First-principles data

formula	symmetry	case	theory	remark	result
AlO3Sc	R-3c, No. 167	-	PBEsol	-	mh* (harmonic average over directions) 0.912 m_0
CH3F	P21/c, No. 14	at 2 GPa	GW (G0W0 from r2SCAN)	doubtful: the cells may differ in a second way, such as a distortion that only some of them made, so their differences needn't come from the stated change	computed direct band gap 11.57 eV